PBEsol ΔSCF on HSE06+D3(BJ) geometries predicts that an O atom (bonded to 3 Hf at 2.01 to 2.15 Å; 2.4 Å from the defect's centre; 6.5 Å into the amorphous HfO2 from the other interface) at an O vacancy (charge +2; 5.1 Å into the amorphous HfO2 from the interface) in a stack of a-HfO2/1L-MoS2 heterostructure (remark: atoms' shifts narrowly missed their lab check; one small model of the interface; includes a wider rearrangement of the stack) has an O 1s core-level shift with respect to the mean binding energy in the interior of a-HfO2 without the defect of 0.83 eV, an O 1s initial-state shift with respect to the average binding energy in the interior of the amorphous HfO2 without the defect of 0.77 eV and a final-state relaxation component of the oxygen 1s photoemission shift from the average line inside the amorphous HfO2 before the defect is introduced of 0.06 eV.
HSE06 ΔSCF gives an O atom (bonded to 1 Al at 1.77 Å, 1 Ga at 1.88 Å and 1 Zn at 1.99 Å; bonded to the added Al; 1.5 Å into the amorphous InGa3Zn2O8 from the interface) at Al on Ga's site (charge 0; 2.1 Å into the amorphous InGa3Zn2O8 from the interface) in a stack of Al2O3 on InGa3Zn2O8 (both amorphous) (remark: atoms' shifts narrowly missed their lab check; one small model of the interface) an E_B(O 1s, with defect) − E_B(O 1s, same atom without defect) of 0.02 eV.
HSE06 ΔSCF on r2SCAN geometries gives an O atom (neighbours Ga at 1.90 Å (which has 4 O), In at 2.23 Å (5 O), In at 2.26 Å (6 O), In at 2.28 Å (6 O); 3.59 Å from the defect) at an O vacancy with one H 4.2 Å away (charge -1; as H on metal; the missing O was bonded to 1 In and 2 Ga; the metals nearest to the vacant site are Zn at 1.7 Å, In at 1.8 Å, In at 2.3 Å, In at 2.4 Å and Ga at 3.5 Å) in amorphous indium gallium zinc oxide with an atomic ratio of In:Ga:Zn = 4:1:1 (remark: not checked against measurements; a learned potential made the glass; metals trap two of the electrons, and in HSE06 such forms are almost never as stable as charge +1; without the cell's charged background, about 0.2 eV higher per unit of positive charge) an O 1s core-level binding energy shift relative to the O average in the defect-free film of -0.25 eV.
PBEsol ΔSCF on r2SCAN geometries gives the complex formed by a Si-on-Zr substitution and a Sc-on-Zr substitution in baddeleyite (zirconium oxide) (charge -1, atom: O with 1 Si at 1.65 Å, 1 Zr at 2.22 Å and 1 Sc at 2.31 Å, 1.7 Å from the defect) (remark: such values missed their lab check) an O 1s BE shift referenced to the same crystallographic site in the pristine host of 0.42 eV and an O 1s core-level binding energy shift relative to the average over O sites in the perfect crystal of 0.20 eV.
PBEsol ΔSCF on r2SCAN+rVV10 geometries gives an O atom (bonded to C and Si, and to Cu of the surface) of intact adsorbed SiPh(OMe)3 on bare Cu(111) (coverage 0.67 per nm²) (remark: not checked against measurements) a core-level O 1s binding-energy shift (relative to O bonded to C and Si in gaseous SiPh(OMe)3, after adding the adsorbate-free surface's work function) of -0.21 eV.
LAK ΔSCF on r2SCAN geometries gives an O atom (neighbours Zn at 1.88 Å (which has 4 O), Ga at 1.92 Å (5 O), Zn at 1.95 Å (4 O); 2.62 Å from the defect) at interstitial H (charge -1; as H on metal; nearest metals Ga at 1.5 Å, Zn at 2.8 Å, Zn at 2.9 Å, Ga at 3.1 Å and Ga at 3.2 Å) in amorphous Ga-Zn oxide (Ga:Zn = 1:1) (remark: not checked against measurements; a learned potential made the glass; usually not the lowest form at this charge; without the cell's charged background, about 0.2 eV higher per unit of positive charge) an O 1s core-level binding energy shift relative to the O average in the defect-free film of -0.88 eV.
LAK ΔSCF on r2SCAN geometries predicts that an O atom (neighbours In at 1.99 Å (which has 4 O), In at 2.08 Å (6 O), In at 2.11 Å (4 O); 3.26 Å from the defect) at an O vacancy with one H 3.2 Å away (charge -1; as H on metal; the missing O was bonded to 4 In; the metals nearest to the vacant site are In at 1.8 Å, In at 1.8 Å, In at 2.4 Å, In at 3.8 Å and In at 3.8 Å) in amorphous In-Ga oxide (In:Ga = 3:1) (remark: not checked against measurements; a learned potential made the glass; metals trap two of the electrons, and in HSE06 such forms are almost never as stable as charge +1; without the cell's charged background, about 0.2 eV higher per unit of positive charge) has an O 1s core-level binding energy shift relative to the O average in the defect-free film of -0.82 eV.
r2SCAN ΔSCF on r2SCAN+rVV10 geometries predicts that an O atom (in CO; bonded to C; O-C 1.15 Å) of reacted Cr(CO)6 (split into C4CrO4 (on Rh) and 2 × CO (on Rh)) on clean Rh(111) surface (θ = 1.01 nm⁻²) (remark: not checked against measurements; other products may be lower) has an O 1s binding energy shift relative to O bonded to C in gas-phase Cr(CO)6 (work function of the adsorbate-free surface added) of -2.77 eV, an O 1s BE shift, initial-state part (adsorbate-free surface WF added, reference: O bonded to C in gas-phase Cr(CO)6) of -0.42 eV and an O 1s BE shift due to final-state effects, referenced to O bound to C in Cr(CO)6 vapor (WF of the adsorbate-free surface added to the BE) of -2.35 eV.
PBEsol ΔSCF on r2SCAN geometries predicts that N on O's site next to W on Hf's site in HfZrO4 [Pc] (polar orthorhombic phase, Hf and Zr in alternate (001) planes, charge +3, on the O site with 2 Hf at 2.04 to 2.13 Å and 1 Zr at 2.17 Å, atom: O with 1 N at 1.47 Å, 1 Hf at 2.20 Å, 1 W at 2.22 Å and 1 Zr at 2.41 Å, 1.5 Å from the defect) (remark: such values missed their lab check) has an O 1s BE shift referenced to the same crystallographic site in the pristine host of 2.98 eV and an O 1s core-level binding energy shift relative to the average over O sites in the perfect crystal of 2.75 eV.
PBEsol ΔSCF on r2SCAN+rVV10 geometries gives an O atom (in a molecule with no bond to the surface; bonded to C and Hf; one of 4 alike) of intact adsorbed Hf(OMe)4 on α-cristobalite SiO2(101) with 2.4 OSiMe3 and 2.4 OH per nm² (coverage 0.61 per nm²) (remark: not checked against measurements; one of several forms of this termination) an O 1s BE shift (ref. O bound to C and Hf in Hf(OMe)4 vapor) of -0.49 eV.
r2SCAN ΔSCF predicts that Cu on Zn's site next to Ga on Zn's site in wurtzite ZnO [P63mc] (charge 0, atom: O with 1 Ga at 1.88 Å and 3 Zn at 2.01 to 2.03 Å, 1.9 Å from the defect) (remark: such values missed their lab check) has an O 1s core-electron binding energy shift (ΔCEBE) relative to the pristine lattice of 0.62 eV, an initial-state component of the oxygen 1s XPS chemical shift, referenced to the defect-free host of 0.58 eV and a screening contribution to the O 1s binding-energy shift with respect to the pristine crystal of 0.04 eV.
HSE06 ΔSCF gives an O atom (bonded to 1 Si at 1.62 Å and 2 Hf at 2.06 to 2.34 Å; 4.0 Å from the defect's centre; 0.9 Å into the amorphous HfO2 from the interface) at an O vacancy with added H (charge +1; 1.2 Å into the amorphous HfO2 from the interface) in a stack of HfO2 on SiO2 (both amorphous) (remark: atoms' shifts narrowly missed their lab check; one small model of the interface) an E_B(O 1s, with defect) − E_B(O 1s, same atom without defect) of 0.38 eV.
r2SCAN ΔSCF predicts that Be on Ga's site next to Hf on Ga's site in beta-Ga2O3 [C2/m] (charge 0, on the Ga site with 6 O at 1.94 to 2.08 Å and the Ga site with 4 O at 1.84 to 1.87 Å, atom: O with 1 Be at 1.73 Å, 1 Ga at 1.97 Å and 1 Hf at 1.97 Å, 1.7 Å from the defect) (remark: such values missed their lab check) has an O 1s BE shift referenced to the same crystallographic site in the pristine host of -0.27 eV, an O 1s core-level binding energy shift relative to the average over O sites in the perfect crystal of -0.49 eV, an O 1s initial-state CLS vs. the equivalent site in defect-free bulk of -0.29 eV and a screening contribution to the O 1s binding-energy shift with respect to the corresponding site in the pristine crystal of 0.02 eV.
PBEsol ΔSCF on HSE06 geometries predicts that an O atom (bonded to 3 Al at 1.76 to 1.83 Å; 3.4 Å from the defect's centre; 4.1 Å into the amorphous Al2O3 from the interface) at an O vacancy with 2 N in place of 2 O beside it (charge 0; 0.7 Å into the amorphous Al2O3 from the interface) in a stack of amorphous Al2O3 on amorphous InGaZn4O7 (remark: atoms' shifts narrowly missed their lab check; one small model of the interface; includes a wider rearrangement of the stack; atoms move off their sites) has an O 1s core-level shift with respect to the mean binding energy in the interior of a-Al2O3 without the defect of -0.37 eV, an O 1s initial-state shift with respect to the average binding energy in the interior of the amorphous Al2O3 without the defect of -0.48 eV and a final-state relaxation component of the oxygen 1s photoemission shift from the average line inside the amorphous Al2O3 before the defect is introduced of 0.11 eV.
HSE06 ΔSCF on r2SCAN+rVV10 geometries gives an O atom (in C6H17HfN2O; bonded to H and Hf; accepting 2 H bonds from O) of the adsorbed product of the step O-Hf(NEtMe)3* + H2O → O-Hf(NEtMe)2(OH)* + HNEtMe (earlier: Hf(NEtMe)4 binds at O-H and loses NEtMe as HNEtMe) on a-Ta2O5 functionalized with OH at 4.7 groups/nm² (θ = 0.79 nm⁻²) (remark: not checked against measurements; one small patch, and a learned potential made the glass; the surface is metastable, as it has a lower form; the product may have lower forms) an E_B(O 1s) − E_B(O 1s of O bonded to 2 H in gas-phase H2O) of -3.76 eV.
PBEsol ΔSCF on HSE06 geometries predicts that an O atom (bonded to 1 Zn at 2.01 Å and 3 In at 2.15 to 2.27 Å; 1.5 Å from the defect's centre; 3.4 Å into the amorphous In3GaZn2O8 from the interface) at an O vacancy (charge 0; 4.0 Å into the amorphous In3GaZn2O8 from the interface) in a stack of HfO2 on In3GaZn2O8 (both amorphous) (remark: atoms' shifts narrowly missed their lab check; one small model of the interface; includes a wider rearrangement of the stack; atoms move off their sites; the defect has rebonded away from its first site) has an E_B(O 1s, with defect) − E_B(O 1s, same atom without defect) of 0.63 eV, an initial-state O 1s binding energy shift relative to the same atom in the defect-free structure of 0.83 eV and a final-state component of the O 1s CLS vs. the same atom in the defect-free cell of -0.20 eV.
HSE06 ΔSCF predicts that an O atom (bonded to 3 Si at 1.79 to 1.85 Å; 4.3 Å from the defect's centre; 4.5 Å into the amorphous SiO2 from the interface) at an O vacancy (charge +2; 5.5 Å into the amorphous SiO2 from the interface) in a stack of SiO2/GaN(1-100) stack (remark: atoms' shifts narrowly missed their lab check; one small model of the interface) has an O 1s core-level shift with respect to the mean binding energy in the interior of a-SiO2 without the defect of 3.20 eV.
HSE06 ΔSCF on r2SCAN+rVV10 geometries gives an O atom (bonded to S, and to Hf of the surface) of intact adsorbed SO2 on a-HfO2 functionalized with OH at 6.7 groups/nm² (θ = 0.84 nm⁻²) (remark: not checked against measurements; one small patch, and a learned potential made the glass) an O 1s core-level shift (CLS) from the line of O bound to S in gas-phase SO2 of -4.19 eV.
LAK ΔSCF on r2SCAN geometries gives an O atom (neighbours Ga at 1.82 Å (which has 4 O), Zn at 1.92 Å (4 O), Zn at 1.94 Å (4 O)) in amorphous Ga-Zn mixed oxide with a molar Ga-to-Zn ratio of 1:2 (pristine, quenched model 3) (remark: not checked against measurements; a learned potential made the glass) an O 1s core-level binding energy shift relative to the O average in the defect-free film of -0.67 eV.
LAK ΔSCF on r2SCAN geometries predicts that an O atom (neighbours In at 2.06 Å (which has 5 O), In at 2.09 Å (4 O), In at 2.10 Å (5 O); 2.63 Å from the defect) at interstitial H (charge -1; as H on metal; nearest metals Zn at 1.8 Å, In at 2.0 Å, In at 3.3 Å, In at 3.3 Å and In at 3.4 Å) in amorphous In-Zn mixed oxide with a molar In-to-Zn ratio of 5:1 (remark: not checked against measurements; a learned potential made the glass; usually not the lowest form at this charge; without the cell's charged background, about 0.2 eV higher per unit of positive charge) has an O 1s core-level binding energy shift relative to the O average in the defect-free film of -0.08 eV.
r2SCAN ΔSCF predicts that the complex formed by a Ga-on-Ti substitution and a Ga-on-Ti substitution in rutile (titanium(IV) oxide) (charge -2, atom: O with 1 Ti at 1.85 Å and 2 Ga at 1.95 Å, 2.0 Å from the defect) (remark: such values missed their lab check) has an O 1s core-electron binding energy shift (ΔCEBE) relative to the pristine lattice of 0.01 eV, an initial-state component of the oxygen 1s XPS chemical shift, referenced to the defect-free host of -0.22 eV and a screening contribution to the O 1s binding-energy shift with respect to the pristine crystal of 0.23 eV.
LAK ΔSCF on r2SCAN geometries gives an O atom (neighbours In at 2.05 Å (which has 5 O), In at 2.09 Å (6 O), In at 2.19 Å (6 O); 2.94 Å from the defect) at an O vacancy (charge 0; the missing O was bonded to 1 In, 2 Ga and 1 Zn; nearest metals Ga at 1.6 Å, Ga at 1.6 Å, In at 2.2 Å, Zn at 2.4 Å and In at 3.7 Å) in amorphous indium gallium zinc oxide with an atomic ratio of In:Ga:Zn = 2:1:1 (remark: not checked against measurements; a learned potential made the glass) an O 1s core-level binding energy shift relative to the O average in the defect-free film of -0.10 eV.
PBEsol ΔSCF on HSE06 geometries predicts that an O atom (bonded to 2 Si at 1.59 to 1.60 Å with an angle of 168°; 4.0 Å from the defect's centre; 2.9 Å into the amorphous SiO2 from the interface) at a Si dangling bond (backed by three Si, a model of the Pb1 centre) with added F (charge 0; at the interface) in a stack of N-incorporated SiO2 on Si(001) (remark: atoms' shifts narrowly missed their lab check; one small model of the interface) has an E_B(O 1s, with defect) − E_B(O 1s, same atom without defect) of -0.06 eV, an initial-state O 1s binding energy shift relative to the same atom in the defect-free structure of -0.08 eV and a final-state component of the O 1s CLS vs. the same atom in the defect-free cell of 0.02 eV.
HSE06 ΔSCF predicts that an O atom (bonded to 1 Si at 1.59 Å and 1 Ga at 1.81 Å with an angle of 137°; 3.1 Å from the defect's centre; 1.1 Å into the amorphous SiO2 from the interface) at interstitial H (charge -1; 1.1 Å into the β-Ga2O3 from the interface) in a stack of β-phase Ga2O3(-201) with an amorphous SiO2 overlayer (remark: atoms' shifts narrowly missed their lab check; one small model of the interface; includes a wider rearrangement of the stack; a lower structure may be missing) has an E_B(O 1s, with defect) − E_B(O 1s, same atom without defect) of -2.26 eV.
r2SCAN ΔSCF on HSE06 geometries predicts that an O atom (bonded to 3 Al at 1.81 to 1.88 Å; 1.8 Å from the defect's centre; 3.6 Å into the amorphous Al2O3 from the interface) at an O vacancy (charge +2; 5.2 Å into the amorphous Al2O3 from the interface) in a stack of Al2O3 on SiO2 (both amorphous) (remark: atoms' shifts narrowly missed their lab check; one small model of the interface; includes a wider rearrangement of the stack) has an O 1s core-level shift with respect to the mean binding energy in the interior of a-Al2O3 without the defect of 1.52 eV.
LAK ΔSCF on r2SCAN geometries gives an O atom (neighbours Zn at 2.03 Å (which has 5 O), In at 2.15 Å (5 O), In at 2.16 Å (6 O), In at 2.21 Å (5 O)) in amorphous indium gallium zinc oxide with an atomic ratio of In:Ga:Zn = 5:1:6 (pristine, quenched model 5) (remark: not checked against measurements; a learned potential made the glass) an O 1s core-level binding energy shift relative to the O average in the defect-free film of 0.12 eV.
LAK ΔSCF on r2SCAN geometries gives an O atom (neighbours Ga at 1.80 Å (which has 4 O), Ga at 1.84 Å (3 O); 3.26 Å from the defect) at an O vacancy holding one H (charge -1; as H on metal; the missing O was bonded to 1 In and 2 Ga; nearest metals Ga at 1.8 Å, In at 2.1 Å, Ga at 2.1 Å, Ga at 3.4 Å and Ga at 3.6 Å) in amorphous In-Ga mixed oxide with a molar In-to-Ga ratio of 1:5 (remark: not checked against measurements; a learned potential made the glass; metals trap two of the electrons, and in HSE06 such forms are almost never as stable as charge +1; without the cell's charged background, about 0.2 eV higher per unit of positive charge) an O 1s core-level binding energy shift relative to the O average in the defect-free film of -1.42 eV.
r2SCAN ΔSCF on HSE06 geometries gives an O atom (bonded to 3 Hf at 1.99 to 2.05 Å; 2.8 Å from the defect's centre; 1.5 Å into the amorphous HfO2 from the SiO2/HfO2 interface nearest the channel's upper face) at an O vacancy (charge 0; 0.9 Å into the amorphous HfO2 from the SiO2/HfO2 interface nearest the channel's upper face) in a stack of Si(110)/SiO2/HfO2 stack (remark: atoms' shifts narrowly missed their lab check; one small model of the interface; includes this model's interface dipole) an O 1s core-level shift relative to the mean binding energy inside the defect-free amorphous SiO2 on the channel's upper face of -1.75 eV.
HSE06 ΔSCF on r2SCAN geometries gives an O atom (neighbours Ga at 1.79 Å (which has 4 O), Ga at 1.86 Å (4 O), Ga at 2.02 Å (5 O)) in amorphous indium gallium zinc oxide with an atomic ratio of In:Ga:Zn = 1:3:2 (pristine, quenched model 6) (remark: not checked against measurements; a learned potential made the glass) an O 1s core-level binding energy shift relative to the O average in the defect-free film of 0.34 eV.
PBEsol ΔSCF on HSE06 geometries predicts that an O atom (bonded to 1 Sn at 1.92 Å, 1 Ga at 1.92 Å and 1 In at 2.07 Å; bonded to the added Sn; 2.3 Å into the amorphous InGa3Zn2O8 from the interface) at Sn on Ga's site with added H (charge +2; 2.3 Å into the amorphous InGa3Zn2O8 from the interface) in a stack of HfO2 on InGa3Zn2O8 (both amorphous) (remark: atoms' shifts narrowly missed their lab check; one small model of the interface; includes a wider rearrangement of the stack; atoms move off their sites) has an O 1s core-level shift with respect to the mean binding energy in the interior of a-InGa3Zn2O8 without the defect of -0.07 eV, an O 1s initial-state shift with respect to the average binding energy in the interior of the amorphous InGa3Zn2O8 without the defect of -0.13 eV and a final-state relaxation component of the oxygen 1s photoemission shift from the average line inside the amorphous InGa3Zn2O8 before the defect is introduced of 0.06 eV.
r2SCAN ΔSCF on HSE06 geometries gives an O atom (bonded to 2 Si at 1.62 to 1.63 Å with an angle of 147°; 2.3 Å from the defect's centre; 4.5 Å into the amorphous SiO2 from the interface) at an O vacancy (charge 0; 5.6 Å into the amorphous SiO2 from the interface) in a stack of SiO2/Si0.75Ge0.25(001) strained to Si (remark: atoms' shifts narrowly missed their lab check; one small model of the interface; the alloy is an ordered stand-in) an E_B(O 1s, with defect) − E_B(O 1s, same atom without defect) of -0.09 eV.
HSE06 ΔSCF gives an O atom (bonded to 2 Si at 1.61 to 1.65 Å with an angle of 148°; 2.2 Å from the defect's centre; 1.1 Å into the amorphous SiO2 from the Si/SiO2 interface at the channel's upper face) at an O vacancy (charge 0; 0.1 Å into the amorphous SiO2 from the Si/SiO2 interface at the channel's upper face) in a stack of Si(001)/SiO2/Hf0.5Zr0.5O2 stack (remark: atoms' shifts narrowly missed their lab check; one small model of the interface) an E_B(O 1s, with defect) − E_B(O 1s, same atom without defect) of -0.07 eV.